Computed values

compound & symmetry & system & functional & remark & result \\
\hline
Ta & Im3̄m & substitutional Mn & RPBE & it's magnetic in only some functionals & μ_Mn of the defect atom (local, > 0 if aligned with the cell moment) 1.98 μ_B \\
beta-Si₃N₄ & - & complex formed by a C-for-Si substitution and an interstitial H atom, net magnetization 0 μB (q = +1), 1 μB (q = 0) & HSE06 hybrid DFT & one charge is never the lowest (negative U); such values missed their lab check & structural relaxation energy of the q = +1 state from the atomic positions of the q = 0 state 1.20 eV; structural relaxation energy of the q = 0 state from the atomic positions of the q = +1 state 1.00 eV \\
the reaction Ru(acac)2(CO)2* → Ru(CH3C(O)CHC(CH2)O)(acac)(CO)2* + H* on Ru(0001) precovered with 5.0 H per nm² & - & 1.59 nm² cell, acac: acetylacetonate & r2SCAN+rVV10//rev-vdW-DF2 & the same calculation in rev-vdW-DF2 missed its lab check on clean surfaces' barriers; the search may have missed a lower arrangement of the layer; the top lies below the separated reactants or products & forward activation barrier from the adsorbed reactant -0.02 eV; transition-state energy relative to that on the clean surface, both referenced to the gas phase 0.20 eV \\
ε-Ti2N & P42/mnm & - & r2SCAN + Boltzmann transport with electron-phonon scattering & this method missed its lab check & ρph along the a axis at 295 K 37.2 uOhm cm; ρc(295 K), phonon-limited 13.0 uOhm cm; 295 K lattice-scattering resistivity ρph (harmonic mean over the three principal axes) 23.0 uOhm cm; electron mean free path at 295 K, ρλ/ρph 5.56 nm \\
C & Fd-3m & interstitial C next to interstitial C, charge 0 & r2SCAN meta-GGA & such values missed their lab check & C 1s BE shift vs. defect-free bulk in the initial-state approximation (single atom 1.8 Å from the defect centre, higher-valued of 2 environments at this distance) 0.17 eV; initial-state ΔEB(C 1s), defective minus perfect crystal, for a single atom 2.3 Å from the defect centre (lower signed value of 2 site types there) -0.78 eV; C 1s BE shift vs. defect-free bulk in the initial-state approximation (single atom 2.3 Å from the defect centre, higher-valued of 2 environments at this distance) 0.20 eV; initial-state C 1s core-level binding energy shift relative to the pristine crystal for an atom 2.5 Å from the defect center -0.69 eV; initial-state ΔEB(C 1s), defective minus perfect crystal, for a single atom 2.6 Å from the defect centre (lower signed value of 2 site types there) -0.17 eV; C 1s BE shift vs. defect-free bulk in the initial-state approximation (single atom 2.6 Å from the defect centre, higher-valued of 2 environments at this distance) 0.40 eV \\
SiH₃I adsorbed at the Si-terminated (011) face of MnP-structured RhSi, with axes b < a < c & - & - & detailed balance with unit sticking on r2SCAN+rVV10//rev-vdW-DF2 & the same calculation in rev-vdW-DF2 missed its lab check on binding energies; a pose with a barely broken bond is lower; some starts fell apart, so it may be short-lived & base-10 logarithm of the desorption rate constant in s⁻¹ at 200 °C 6.7; base-10 logarithm of the desorption rate constant in s⁻¹ at 300 °C 8.5; base-10 logarithm of the desorption rate constant in s⁻¹ at 400 °C 9.6 \\
the reaction CH3C(N)N* → CH3CN* + N* on Co(0001) & - & - & RPBE//rev-vdW-DF2 & the program warned about an electronic state & forward activation barrier from the adsorbed reactant 0.84 eV \\
tetragonal TiPbO₃ & P4mm & P-for-Ti substitution & DD-RSH-CAM & this method missed its lab check on levels & PL FWHM (300 K, hole capture, initial charge 0) 0.74 eV \\
ZnGaInO₄ & P2/m & interstitial N atom, Ga and Zn ordered in rows, charge +3, C1 symmetry, local vibrational mode: the highest of 3 found about its light atoms, mainly a stretch of O-N & r2SCAN meta-GGA & further local modes may be missing & fraction of the mode's kinetic energy localized on the defect's N atom 0.58; fractional contribution to the kinetic energy of the mode from one oxygen atom located 1.25 Å from the defect nitrogen 0.39; fractional contribution to the kinetic energy of the mode from one oxygen atom located 1.28 Å from the defect nitrogen 0.02 \\
PtSi & Pnma & Ni-for-Pt substitution & RPBE & not checked against measurements; the crystal distorts easily, so it may depend on the cell & ΔEf relative to the most stable Ni site (Pt-rich limit set by E_f = 0 for a native defect) 0.00 eV; ΔEf relative to the most stable Ni site (Si-rich limit set by E_f = 0 for a native defect) 0.00 eV; formation energy above that of the most favorable Ni site, for chemical potentials at the middle of their allowed range 0.00 eV \\
SiCl₃N(CH₃)₂ on the Si-terminated (111) surface of C54-phase TiSi₂ & - & - & detailed balance with unit sticking on r2SCAN+rVV10//rev-vdW-DF2 & the same calculation in rev-vdW-DF2 missed its lab check on binding energies & base-10 logarithm of the desorption rate constant in s⁻¹ at 200 °C 11.1; base-10 logarithm of the desorption rate constant in s⁻¹ at 300 °C 12.1; base-10 logarithm of the desorption rate constant in s⁻¹ at 400 °C 12.8 \\
extra O atom at an interstitial site near the amorphous Al₂O₃/amorphous InGa₃Zn₂O₈ interface & - & 0.9 Å into the amorphous InGa3Zn2O8 from interface 2, bonded to 1 Al + 1 In + 1 O at charge +2, bonded to 1 Ga + 1 In + 1 Zn at charge -2 & HISS & one site in one model; not converged with the cell's size; the same calculation in HSE06 missed its lab check & Et − Ev (+2/0), a-InGa₃Zn₂O₈ 1.28 eV \\